α-cristobalite SiO2(101) with 4.9 single silanols per nm², band of the O-H stretch of OH bonded to Ge (one mode per cell) at the reacting site before the step Ge-O-H* + Hf(NMe2)4 → Ge-O-Hf(NMe2)3* + HNMe2 (earlier: GeCl4 binds at O-H and loses Cl as HCl, then H2O replaces the grafted group's Cl with OH, releasing HCl (three times)), 1.6 nm² cell
functional: r²SCAN+rVV10
remark: such values missed their lab check in r2SCAN+rVV10
harmonic wavenumber: 3801 1/cm
ν_anh (Morse estimate): 3617 1/cm
ν̃_harm with H replaced by ²H: 2767 1/cm

p(2×2) buckled-dimer reconstruction of clean Si(100), band of the antisymmetric Si-C stretch of CH3 bonded to Si (mixed with the rock of CH3 bonded to Si; 2 modes per cell) at the reacting site after the step SiMe3(NMe2) → SiMe3* + NMe2*, 1.2 nm² cell
functional: rev-vdW-DF2
remark: the product may have lower forms
intensity-weighted harmonic frequency ΣI_iω_i/ΣI_i: 674 1/cm